{"formula": "aminated monoclinic HfO2(001) with 3.8 bridging NH2 and 3.8 bridging OH per nm²", "case": "recoil ejection of O from the surface, kick along the outward normal to the O atom, which has 2 O-Hf bonds to the surface and lies 1.25 Å below the highest atom, 1.06 nm² cell at 0 K, one trajectory after a recoil of 11.03 eV", "xc": "r2SCAN molecular dynamics", "m(O) within the atomic spheres at t = 55.24 fs [μB]": 1.08, "m(O) within the atomic spheres at t = 67.24 fs [μB]": 1.17}
{"formula": "restructured bare β-Ga2O3(010) surface", "case": "recoil ejection of O from the surface, kick along the outward normal to the O atom, which has 3 O-Ga bonds to the surface and lies 1.53 Å below the highest atom, 1.37 nm² cell at 0 K, one trajectory after a recoil of 8.658 eV", "xc": "r2SCAN molecular dynamics", "m(O) within the atomic spheres at t = 5.49 fs [μB]": 0.00, "m(O) within the atomic spheres at t = 12.27 fs [μB]": 0.00, "m(O) within the atomic spheres at t = 21.73 fs [μB]": 0.59, "m(O) within the atomic spheres at t = 36.92 fs [μB]": 0.78, "m(O) within the atomic spheres at t = 56.79 fs [μB]": 1.27, "m(O) within the atomic spheres at t = 77.79 fs [μB]": 1.37}